With HSEsol, we obtain for paraelectric SbSI a net spin moment of 0.00 μB per atom.